Simulation summary

At the r²SCAN + T-matrix and Boltzmann transport level, a substitutional Ti impurity at the C site in 4H-silicon carbide (4H polytype, hexagonal C site, charge state +2, Ti relaxed off-center, resembling a vacancy-interstitial pair, free-carrier scattering neglected, defect concentration 1×10²⁰ cm⁻³) (remark: this method missed its lab check on dopants that give free carriers; the defect's scattering is probably a little low) shows a lattice thermal conductivity perpendicular to the c axis at 300 K of 162 W/mK and a κ$_{ph}$(300 K) along c of 148 W/mK.